DFT results

Crystal & Space group & Theory & Result \\
\hline
CsCl-type ScCo & - & r²SCAN & one-dimensional rms displacement of Sc atoms at 298 K 0.073 Å; one-dimensional rms displacement of Co atoms at 298 K 0.076 Å \\
cubic Ce-Pt-Bi compound CePtBi & F-43m, No. 216 & r2SCAN+rVV10 & one-dimensional rms displacement of Ce atoms at 298 K 0.075 Å; one-dimensional rms displacement of Pt atoms at 298 K 0.094 Å; one-dimensional rms displacement of Bi atoms at 298 K 0.077 Å \\
tetragonal La-Rh-In compound La2Rh2In & P4/mbm, No. 127 & r²SCAN & one-dimensional rms displacement of La atoms at 298 K 0.101 Å; one-dimensional rms displacement of Rh atoms at 298 K 0.143 Å; one-dimensional rms displacement of In atoms at 298 K 0.110 Å \\
trigonal In2VTe4 (indium vanadium telluride) & P-3m1, No. 164 & r2SCAN+rVV10 & one-dimensional rms displacement of In atoms at 298 K 0.129 Å; one-dimensional rms displacement of V atoms at 298 K 0.109 Å; one-dimensional rms displacement of Te atoms at 298 K 0.119 Å \\
orthorhombic YScSe3 (yttrium scandium selenide) & Pnma, No. 62 & r²SCAN & one-dimensional rms displacement of Y atoms at 298 K 0.112 Å; one-dimensional rms displacement of Sc atoms at 298 K 0.094 Å; one-dimensional rms displacement of Se atoms at 298 K 0.102 Å \\
SiAsSe & Pnna & r2SCAN+rVV10 & one-dimensional rms displacement of Si atoms at 298 K 0.105 Å; one-dimensional rms displacement of As atoms at 298 K 0.107 Å; one-dimensional rms displacement of Se atoms at 298 K 0.122 Å \\
β-MoB2 & R-3m & r²SCAN & one-dimensional rms displacement of Mo atoms at 298 K 0.044 Å; one-dimensional rms displacement of B atoms at 298 K 0.059 Å \\
anti-K2NiF4-type Ca4P2O & - & r²SCAN & one-dimensional rms displacement of Ca atoms at 298 K 0.108 Å; one-dimensional rms displacement of P atoms at 298 K 0.093 Å; one-dimensional rms displacement of O atoms at 298 K 0.109 Å \\
AgMnSnS4 & Imma & r²SCAN & one-dimensional rms displacement of Ag atoms at 298 K 0.130 Å; one-dimensional rms displacement of Mn atoms at 298 K 0.103 Å; one-dimensional rms displacement of Sn atoms at 298 K 0.097 Å; one-dimensional rms displacement of S atoms at 298 K 0.098 Å \\
Ge3Si & P-4m2 & r²SCAN & one-dimensional rms displacement of Ge atoms at 298 K 0.082 Å; one-dimensional rms displacement of Si atoms at 298 K 0.082 Å \\
Pd2In3 & P-3m1 & r²SCAN & one-dimensional rms displacement of Pd atoms at 298 K 0.091 Å; one-dimensional rms displacement of In atoms at 298 K 0.094 Å \\
cubic In3AlAs4 (indium aluminum arsenide) & P-43m, No. 215 & r2SCAN+rVV10 & one-dimensional rms displacement of In atoms at 298 K 0.107 Å; one-dimensional rms displacement of Al atoms at 298 K 0.100 Å; one-dimensional rms displacement of As atoms at 298 K 0.098 Å \\
orthorhombic Ca2GaAlO5 (calcium gallium aluminum oxide) & Ima2, No. 46 & r²SCAN & one-dimensional rms displacement of Ca atoms at 298 K 0.076 Å; one-dimensional rms displacement of Ga atoms at 298 K 0.066 Å; one-dimensional rms displacement of Al atoms at 298 K 0.072 Å; one-dimensional rms displacement of O atoms at 298 K 0.078 Å \\
monoclinic BiS2 (bismuth sulfide) & C2/m, No. 12 & r2SCAN+rVV10 & one-dimensional rms displacement of Bi atoms at 298 K 0.121 Å; one-dimensional rms displacement of S atoms at 298 K 0.109 Å \\
trigonal Cr2UO6 (chromium uranium oxide) & P-31m, No. 162 & r2SCAN+U & one-dimensional rms displacement of Cr atoms at 298 K 0.056 Å; one-dimensional rms displacement of U atoms at 298 K 0.049 Å; one-dimensional rms displacement of O atoms at 298 K 0.073 Å \\
monoclinic Ca3Al2P4 (calcium aluminum phosphide) & C2/c, No. 15 & r²SCAN & one-dimensional rms displacement of Ca atoms at 298 K 0.105 Å; one-dimensional rms displacement of Al atoms at 298 K 0.084 Å; one-dimensional rms displacement of P atoms at 298 K 0.087 Å \\
fluorite-type PtSn2 & Fm-3m, No. 225 & r²SCAN & one-dimensional rms displacement of Pt atoms at 298 K 0.093 Å; one-dimensional rms displacement of Sn atoms at 298 K 0.087 Å \\
tetragonal BaB2C2 & I4/mcm, No. 140 & r²SCAN & one-dimensional rms displacement of Ba atoms at 298 K 0.082 Å; one-dimensional rms displacement of B atoms at 298 K 0.069 Å; one-dimensional rms displacement of C atoms at 298 K 0.076 Å \\
Hg3AsS4Br & P63mc & r²SCAN & one-dimensional rms displacement of Hg atoms at 298 K 0.182 Å; one-dimensional rms displacement of As atoms at 298 K 0.130 Å; one-dimensional rms displacement of S atoms at 298 K 0.140 Å; one-dimensional rms displacement of Br atoms at 298 K 0.155 Å \\
monoclinic Ba2Zn2As3 (barium zinc arsenide) & C2/m, No. 12 & r2SCAN+rVV10 & one-dimensional rms displacement of Ba atoms at 298 K 0.097 Å; one-dimensional rms displacement of Zn atoms at 298 K 0.110 Å; one-dimensional rms displacement of As atoms at 298 K 0.093 Å \\
trigonal Li-La-Bi compound Li3LaBi2 & P-3m1, No. 164 & r²SCAN & one-dimensional rms displacement of Li atoms at 298 K 0.156 Å; one-dimensional rms displacement of La atoms at 298 K 0.096 Å; one-dimensional rms displacement of Bi atoms at 298 K 0.098 Å \\
CsCl-type ZrOs & - & r²SCAN & one-dimensional rms displacement of Zr atoms at 298 K 0.056 Å; one-dimensional rms displacement of Os atoms at 298 K 0.053 Å \\
monoclinic NaInW2O8 (sodium indium tungsten oxide) & P2/c, No. 13 & r²SCAN & one-dimensional rms displacement of Na atoms at 298 K 0.109 Å; one-dimensional rms displacement of In atoms at 298 K 0.074 Å; one-dimensional rms displacement of W atoms at 298 K 0.068 Å; one-dimensional rms displacement of O atoms at 298 K 0.089 Å \\
Nb2CS MAX phase & P63/mmc, No. 194 & r²SCAN & one-dimensional rms displacement of Nb atoms at 298 K 0.066 Å; one-dimensional rms displacement of C atoms at 298 K 0.077 Å; one-dimensional rms displacement of S atoms at 298 K 0.064 Å \\
tetragonal ThOS & P4/nmm, No. 129 & r²SCAN & one-dimensional rms displacement of Th atoms at 298 K 0.062 Å; one-dimensional rms displacement of O atoms at 298 K 0.074 Å; one-dimensional rms displacement of S atoms at 298 K 0.077 Å \\
L12 HfAl3 & - & r²SCAN & one-dimensional rms displacement of Hf atoms at 298 K 0.063 Å; one-dimensional rms displacement of Al atoms at 298 K 0.077 Å \\
monoclinic BaMnSi2S6 & C2/c, No. 15 & r²SCAN & one-dimensional rms displacement of Ba atoms at 298 K 0.129 Å; one-dimensional rms displacement of Mn atoms at 298 K 0.127 Å; one-dimensional rms displacement of Si atoms at 298 K 0.090 Å; one-dimensional rms displacement of S atoms at 298 K 0.106 Å \\
chalcopyrite BeSnAs2 & - & r²SCAN & one-dimensional rms displacement of Be atoms at 298 K 0.098 Å; one-dimensional rms displacement of Sn atoms at 298 K 0.087 Å; one-dimensional rms displacement of As atoms at 298 K 0.085 Å \\
double perovskite Ca2InNbO6 & - & r²SCAN & one-dimensional rms displacement of Ca atoms at 298 K 0.086 Å; one-dimensional rms displacement of In atoms at 298 K 0.061 Å; one-dimensional rms displacement of Nb atoms at 298 K 0.058 Å; one-dimensional rms displacement of O atoms at 298 K 0.085 Å \\
orthorhombic SrLaCuTe2Se & Cmcm, No. 63 & r2SCAN+rVV10 & one-dimensional rms displacement of Sr atoms at 298 K 0.122 Å; one-dimensional rms displacement of La atoms at 298 K 0.096 Å; one-dimensional rms displacement of Cu atoms at 298 K 0.147 Å; one-dimensional rms displacement of Te atoms at 298 K 0.102 Å; one-dimensional rms displacement of Se atoms at 298 K 0.096 Å \\
hexagonal CaNi2Si (calcium nickel silicide) & P63/mmc, No. 194 & r²SCAN & one-dimensional rms displacement of Ca atoms at 298 K 0.102 Å; one-dimensional rms displacement of Ni atoms at 298 K 0.081 Å; one-dimensional rms displacement of Si atoms at 298 K 0.086 Å \\
AuAlS2 & R-3m & r²SCAN & one-dimensional rms displacement of Au atoms at 298 K 0.123 Å; one-dimensional rms displacement of Al atoms at 298 K 0.087 Å; one-dimensional rms displacement of S atoms at 298 K 0.081 Å \\